DFT results

Formula  Space group  Case  Method  Remark  Result
clean (110) surface of RuAl  -  surface Ru atom (bonded to H, 6 Al and 4 Ru; level with the adsorbate-free surface's top heavy atom) beside intact adsorbed Ru(EtCp)2, areal coverage of 1.00 per square nanometer  r²SCAN on r²SCAN+rVV10 geometries  partly dissociated, with a bond stretched by over 18%; at best metastable, as a reacted form is lower  ground-state q$_{Bader}$(Ru) -1.75 e; Bader charge of Ru with the core hole (hole charge included) -1.57 e
the reactant complex of the gas-phase abstraction Ru(C2H5)Cp(CO)2 + NH2 → Ru(CH3CH)Cp(CO)2 + NH3  -  doublet  r²SCAN-D4//ωB97X-D3(BJ)  not checked against measurements  H$_{rel}$ (298 K, separated reactants as zero) -10.8 kJ/mol
loss of one I atom from adsorbed SiI$_{2}$OCH(CH$_{3}$)$_{2}$ to the surface, forming SiIOCH(CH$_{3}$)$_{2}$* and I*, on Si-terminated TiSi$_{2}$ (C54) (111)  -  -  r²SCAN+rVV10//rev-vdW-DF2  not checked against measurements  reaction energy with each species adsorbed separately -0.03 eV
In/P co-substituted rutile TiO$_{2}$ (1 In and 1 P per 8 f.u., each replacing one Ti)  -  lowest-energy arrangement identified, zero stress, space group Cm (No. 8), axes of the ideal rutile cell with a ≤ b  r²SCAN+rVV10  not checked against measurements  lattice constant a 4.618 Å; b-axis lattice constant 4.618 Å; c-axis length 2.951 Å; unit-cell volume per formula unit (V/Z) 31.45 Å³; maximum deviation from 90° of the angles between lattice vectors 2.2 degrees
pristine m-WO$_{3}$(001)  -  ordered monolayer of the sulfonic acid C12H26O3S (R-SO3H → RSO3* + H*, R = dodecyl, H* on a surface anion), 1.84 molecules per square nanometre, with 1 in the computational cell  BEEF-vdW on rev-vdW-DF2 geometries  not checked against measurements; protons moved, so the layer isn't quite the equation's product  reaction energy per molecule relative to the uncoated surface and gas-phase molecules (negative = favorable) -1.57 eV
beta-Si$_{3}$N$_{4}$  P6$_{3}$/m  Ca on the Si site  r²SCAN with HSE06 band edges  the host's gap may be too narrow  E(0/-) - E$_{VBM}$ 1.23 eV; E$_{CBM}$ - E(0/-) 4.54 eV; E(-/2-) - E$_{VBM}$ 2.21 eV; E$_{CBM}$ - E(-/2-) 3.56 eV
aqueous conversion of [Ni(C7H4O3)(H2O)4] (octahedral, triplet, ligand bound by 1 carboxyl O and 1 phenolic O) to [Ni(C7H5O3)(OH)(H2O)4] (octahedral, triplet, ligand bound by 1 carboxyl O, protonated at phenolic O)  -  balanced by liquid water; ligand, in any protonation state: salicylate  r²SCAN-D4/SMD//B3LYP-D4 with no outer waters  not checked against measurements  ΔG°(25 °C) 24.5 kJ/mol
clean surface of amorphous HfO$_{2}$  -  etch step (*Br)2(*O)2HfBr2 → the surface without it + HfBr4(g) (HfBr4 leaving; once the site has reacted with 4 HBr), cell area 1.19 nm²  rev-vdW-DF2//r²SCAN+rVV10  not checked against measurements; a lower path may exist; it's only for a move to another site; one patch of a glass that a learned potential made; the saddle may be that of another motion  E$_{a}$ from an intermediate 0.56 eV; energy barrier of the back reaction from an intermediate 0.84 eV
Ru(0001), with a full layer of H in fcc hollows  -  reaction MoO2Cl2 → MoOCl2* + O*, 1.01 nm² cell  optB88-vdW//r²SCAN+rVV10  not checked against measurements  adsorbed-product state energy with respect to the isolated reactants (with annealing of the surface) 0.42 eV
rutile TiO2 with 1 Ge for Ti in 8 formula units  -  (101) film clamped to the lattice of IrO2, space group P-1, the ideal rutile cell's axes, single domain at 0 K and fixed strain  LDA  the same calculation in r2SCAN+rVV10 missed its lab check; undoped rutile TiO2 comes out much too soft  smallest eigenvalue of the static dielectric tensor 107; principal static dielectric constant ε$_{2}$ (ε$_{1}$ ≤ ε$_{2}$ ≤ ε$_{3}$) 143; static dielectric constant κ along the highest-permittivity principal axis 158
SiMe3(NHSiMe3) adsorbed on Si(100)-(2×1), with one NH2 and one H on each dimer, and every NH2 on the same side of the row  -  adsorbed as the whole molecule, 0.85 per square nanometre  r²SCAN+rVV10  not checked against measurements  electronic adsorption energy ΔE$_{ads}$, exothermic negative -0.64 eV
Sr in place of Pb at the 180° domain wall on (100) in tetragonal PbTiO3  -  with a and b clamped to SrTiO3, charge 0, defect at (0, 0, 0) of the non-polar parent's cell, one defect per 65 Å² of wall  r²SCAN+rVV10  -  shortest bond distance around Sr at the energetically preferred domain-wall site 2.68 Å; Q$_{B}$(Sr), lowest-energy site at the wall 1.64 e; min. Sr bond length (preferred domain) 2.63 Å; Bader partial charge of the strontium atom in its preferred domain 1.64 e